When a Ga atom (bonded to 5 O; 3.59 Å from the defect) at interstitial H (charge -1; as a hydroxyl; nearest metals Zn at 2.4 Å, In at 2.7 Å, Zn at 2.8 Å, In at 2.9 Å and In at 2.9 Å) in InGaZnO4 (amorphous, low density, 5.24 g/cm³) is calculated with LAK on r2SCAN geometries (remark: such values missed their lab check; a learned potential made the glass; it may ionize in a larger cell; metals trap two of the electrons, and in HSE06 such forms are almost never as stable as charge +1), the quadrupole coupling C_Q of ⁷¹Ga is 13.2 MHz.
We ran HSE06 on r2SCAN geometries on a Ga atom (bonded to 4 O; to 5 O without the defect; 2.24 Å from the defect) at an O vacancy holding one H (charge +1; as H on metal; the missing O was bonded to 1 In, 2 Ga and 1 Zn; nearest metals Ga at 2.0 Å, Ga at 2.2 Å, Zn at 2.2 Å, In at 2.6 Å and Ga at 2.9 Å) in amorphous In-Ga-Zn oxide (In:Ga:Zn = 2:3:1) (remark: such values missed their lab check; a learned potential made the glass; includes a lasting rearrangement of the glass; the sign means little, as η is near 1) and found that its quadrupole coupling C_Q of ⁷¹Ga is 16.0 MHz.